First-principles data

| formula | symmetry | method | result |
|---|---|---|---|
| Cs2NaAu3F12 | R-3, No. 148 | r²SCAN | Au–F nearest-neighbor distance 1.93 Å; Na–F nearest-neighbor distance 2.28 Å; Cs–F nearest-neighbor distance 3.06 Å |
| YPd6Ga4 | P-6m2 | r²SCAN | interband contribution to ε2 at 0.5 eV 58; interband contribution to ε2 at 0.75 eV 37; interband contribution to ε2 at 1 eV 44; interband contribution to ε2 at 1.25 eV 28; interband contribution to ε2 at 1.5 eV 20; interband contribution to ε2 at 2 eV 16 |